m-zirconia, La at the Zr position, charge +1, spin 1, about C1 symmetry, nucleus: Zr with 7 O at 2.03 to 2.33 Å, 3.96 Å from the atom with the most spin | DD-PBE0 on HSE06 geometries (remark: a lower, rearranged state exists; the isotropic part lacks core polarization) | ⁹¹Zr anisotropic hyperfine coupling constant b (A∥ = a + 2b) -2.12 MHz
HfZrO4 (Pc), vacancy of Zr, polar orthorhombic phase, Hf and Zr in alternate (001) planes, charge -1, spin 1/2, about C1 symmetry, nucleus: Zr with 7 O at 2.09 to 2.32 Å, 2.98 Å from the atom with the most spin | DD-PBE0 on HSE06 geometries (remark: the state is in doubt; the isotropic part lacks core polarization) | ⁹¹Zr anisotropic hyperfine coupling constant b (A∥ = a + 2b) -4.24 MHz